Compound, Case, Method, H–N internuclear separation for the bond holding it to the surface before the recoil is applied [angstrom], net Bader charge of the kicked hydrogen atom prior to recoil [e], Mean Bader charge on the bonded N neighbors before the kick [e]
β-Si3N4(0001) with 6.0 F and 6.0 NH per nm², "recoil ejection of H from the surface, PKA: H with 1 H–N bond to the surface, depth from topmost atom: 0.45 Å, direction: outward normal, cell: 1.50 nm², temperature: 0 K", r²SCAN, 1.02, 0.48, -1.99